Simulation summary

Crystal & Symmetry & System & Theory & Remark & Result \\
\hline
β-Si$_{3}$N$_{4}$(10-10) with 4.5 NH$_{2}$/nm² and 4.5 NH/nm² & - & band of the rock of NH2 bonded to Si (the higher in wavenumber of 2 such; 2 modes per cell) at the reacting site after the step N-H* + HfCl4 → N-HfCl3* + HCl, simulation cell of 1.3 nm² & r2SCAN+rVV10 & such values missed their lab check in r2SCAN+rVV10; the product may have lower forms & harmonic wavenumber (intensity-weighted mean) 929 cm-1; harmonic wavenumber with D in place of H 733 cm-1 \\
2H-MoTe$_{2}$:I (P63/mmc, [I] = 5.4×10²⁰ cm⁻³, 2.08% of Te sites) & - & bulk layered material, ordered neutral dopants, lattice constants fixed at pristine r2SCAN+rVV10 values, SOC neglected & LAK on r2SCAN+rVV10 geometries & the same calculation in HSE06 missed its lab check & calculated change in the band gap on doping (between the host-like band edges) -0.022 eV \\
Ru-Al compound Ru$_{2}$Al$_{3}$ & I4/mmm & chemical (antisite) disorder, chemical long-range order 0.75 (1 ordered, 0 random), spin-polarized from a ferromagnetic start & LDA on PBEsol geometries & relaxed without spin & density of states at the Fermi level 0.42 states/(eV atom); energy above the perfect crystal 0.182 eV/atom \\
Ge(111), with one H on each top Ge atom & - & etch step (*Ge)SiH(OH)2 + HF(g) → *GeH + SiHF(OH)2(g) (HF breaking the last Si-Ge back bond), 1.25 nm² cell & r2SCAN+rVV10 & its k-points omit Γ, so the gap may be too wide & highest occupied level of the slab (before the step, relative to vacuum) -5.02 eV; lowest unoccupied level of the slab (before the step, relative to vacuum) -3.53 eV; highest occupied level of the slab (after the step, with any gaseous product gone, relative to vacuum) -4.69 eV \\
Nb substituting for W next to F substituting for S in free-standing single-layer 2H-WS$_{2}$ & - & - & dielectric-dependent range-separated hybrid r2SCAN & depends on the cell's size; a charge is only barely stable; such values missed their lab check & transition level above valence band (+1/0) 0.06 eV; transition level below conduction band (+1/0) 2.86 eV; transition level relative to the vacuum level (+1/0) -6.37 eV \\
the reaction NiCp(NO)* → Ni(NO)* + (Cp)* on Al-terminated Ni2Al3(10-11) & - & - & r2SCAN+rVV10//rev-vdW-DF2 & the same calculation in rev-vdW-DF2 missed its lab check; it probably has a faster way to split; no saddle, and the path may rise further & energy of the proposed path's top above the adsorbed reactant 0.47 eV; energy of the proposed path's top relative to the gas-phase reactant -3.15 eV \\
o-HfO$_{2}$ & Pca2$_{1}$ & O self-interstitial, net spin moment: 0 μB for charge +2, 1 μB for charge +1, metastable defect configuration for charge +2 & HSE06 hybrid DFT & one charge is never the lowest (negative U); one vibration describes it poorly; such values missed their lab check & effective phonon energy (charge +2, along the +2/+1 configuration coordinate) 52 meV; Huang Rhys factor (charge +1, from the geometry of charge +2) 170; effective phonon energy (charge +1, along the +2/+1 configuration coordinate) 25 meV; emission width at 0 K (electron capture at charge +2) 0.98 eV \\
α-cristobalite SiO2(101) with 4.9 single silanols per nm² & - & reaction O-SiCl3* + H2O2 → O-SiCl2(OOH)* + HCl (co-reactant's ligand exchange; following O-H* + SiCl4 → O-SiCl3* + HCl; the grafted Si is bonded to one O of the surface), 1.63 nm² cell & RPBE//r2SCAN+rVV10 & r2SCAN+rVV10 missed its lab check on barriers & activation barrier (from the adsorbed state) 1.14 eV; transition-state energy (relative to the separated reactants) 1.03 eV; reverse barrier (from the adsorbed products) 1.03 eV \\